Calculated properties

| Compound | Case | Theory | Remark | Result |
|---|---|---|---|---|
| clean Mo(110) surface | C atom (bonded to H and 2 C, and to Mo of the surface; one of 2 alike) of intact adsorbed Ru(EtCp)2, adsorbed at an areal density of 0.89/nm² | r2SCAN ΔSCF on r2SCAN+rVV10 geometries | its lab check passed, but had no case like this; partly dissociated, with a bond stretched by over 18% | core-level C 1s binding energy (from the Fermi level, calibrated to one measured line) 283.71 eV |
| clean Ta(110) surface | C atom (in C2H5Al; bonded to 3 H and Al) of reacted AlMe2Cl (split into C2H5Al (on Ta), H (on Ta) and Cl (on Ta)), adsorbed at an areal density of 0.81/nm² | RPBE ΔSCF on r2SCAN+rVV10 geometries | its lab check passed, but had no case like this; other products may be lower; a charge-transfer final state, so the main line may lie higher | core-level C 1s binding energy (from the Fermi level, calibrated to one measured line) 283.63 eV |
| pristine (-111) facet of m-ZrO2 | C atom (in C4H9S; bonded to 2 H, C and S) of reacted BuSH (split into C4H9S (on Zr) and H (on O)), adsorbed at an areal density of 0.75/nm² | r2SCAN ΔSCF on r2SCAN+rVV10 geometries | its lab check passed, but had no case like this; other products may be lower | core-level C 1s binding energy (from the vacuum level of the adsorbate-free surface, calibrated to one measured line) 289.94 eV |
| fluorinated monoclinic HfO2(-111) with a surface F density of 18.3 × 10¹⁴ cm⁻² | C atom (bonded to 2 H, C and Zn; C-C 1.53 Å, C-Zn 1.92 Å) of intact adsorbed ZnEt2, adsorbed at an areal density of 0.76/nm² | HSE06 ΔSCF on r2SCAN+rVV10 geometries | its lab check passed, but had no case like this; the surface is metastable, as it has a lower form; a bond of the surface opens | core-level C 1s binding energy (from the vacuum level of the adsorbate-free surface, calibrated to one measured line) 289.05 eV |
| Si0.5Ge0.5(100)-(2×1), with one H on each dimer atom | C atom (in CH3Zn; bonded to 3 H and Zn) of reacted ZnMe2 (split into CH3Zn (on Ge) and CH3 (on Si)), coverage 0.82 per nm² | r2SCAN ΔSCF on r2SCAN+rVV10 geometries | its lab check passed, but had no case like this; one random arrangement of the alloy; other products may be lower; a charge-transfer final state, so the main line may lie higher | core-level C 1s binding energy (from the vacuum level of the adsorbate-free surface, calibrated to one measured line) 288.56 eV |
| bare Pt(111) | C atom (bonded to H, 2 C and Hf; one of 5 alike) of intact adsorbed HfCp(NMe2)3, coverage 0.94 per nm² | RPBE ΔSCF on r2SCAN+rVV10 geometries | its lab check passed, but had no case like this; the hole is probably overscreened in this small cell; a charge-transfer final state, so the main line may lie higher | core-level C 1s binding energy (from the Fermi level, calibrated to one measured line) 285.08 eV |
| bare β-Si3N4(0001) | C atom (in C2H5; bonded to 2 H and C, and to Si of the surface; one of 3 alike) of reacted AlEt3 (split into Al (on N) and 3 × C2H5 (on Si)), coverage 0.67 per nm² | PBEsol ΔSCF on r2SCAN+rVV10 geometries | its lab check passed, but had no case like this; the surface is metastable, as it has a lower form; other products may be lower | core-level C 1s binding energy (from the vacuum level of the adsorbate-free surface, calibrated to one measured line) 289.78 eV |
| hydroxylated (0001) surface of hexagonal La2O3 with 10.0 OH groups per nm² | C atom (in C6H19N3OTa; bonded to 3 H and N; one of 6 alike) of the adsorbed product of the step O-Ta(NMe2)4* + H2O → O-Ta(NMe2)3(OH)* + HNMe2 (earlier: Ta(NMe2)5 binds at O-H and loses NMe2 as HNMe2), adsorbed at an areal density of 0.83/nm² | HSE06 ΔSCF on r2SCAN+rVV10 geometries | its lab check passed, but had no case like this; one of several forms of this termination; the surface is metastable, as it has a lower form; the product may have lower forms; a little less sure, as it converged slowly | core-level C 1s binding energy (from the vacuum level of the adsorbate-free surface, calibrated to one measured line) 289.22 eV |
| bare NiSi(010), in the setting Pnma, whose b is the shortest axis | C atom (bonded to 3 H and C; one of 2 alike) of intact adsorbed SiH3(NEt2), coverage 0.89 per nm² | r2SCAN ΔSCF on r2SCAN+rVV10 geometries | its lab check passed, but had no case like this; the thin slab distorts; the surface is metastable, as it has a lower form | core-level C 1s binding energy (from the Fermi level, calibrated to one measured line) 285.13 eV |
| bare Ru(0001) | C atom (bonded to 3 H and C; one of 4 alike) of intact adsorbed Hf(OEt)4, coverage 0.63 per nm² | PBEsol ΔSCF on r2SCAN+rVV10 geometries | its lab check passed, but had no case like this | core-level C 1s binding energy (from the Fermi level, calibrated to one measured line) 284.29 eV |
| clean Cu(111) surface | C atom (bonded to H, 2 C and La; one of 15 alike) of intact adsorbed LaCp3, adsorbed at an areal density of 1.14/nm² | PBEsol ΔSCF on r2SCAN+rVV10 geometries | its lab check passed, but had no case like this; at best metastable, as a reacted form is lower | core-level C 1s binding energy (from the Fermi level, calibrated to one measured line) 283.52 eV |
| low-cristobalite SiO2 (101) facet terminated by single silanols at 4.9/nm² | C atom (in C5H15N2O3Sn; bonded to 3 H and O) of the adsorbed product of the step O-SnMe(NMe2)2* + O3 → O-Sn(NMe2)2(OOOMe)* (earlier: SnMe(NMe2)3 binds at O-H and loses NMe2 as HNMe2), adsorbed at an areal density of 0.61/nm² | PBEsol ΔSCF on r2SCAN+rVV10 geometries | its lab check passed, but had no case like this; the product may have lower forms | core-level C 1s binding energy (from the vacuum level of the adsorbate-free surface, calibrated to one measured line) 291.85 eV |